Task: estimate the PET-MAD-S 1.6 (machine-learned potential) result for In2Al4N3P3 (Cm, No. 8).
Answer: incompressibility 113 GPa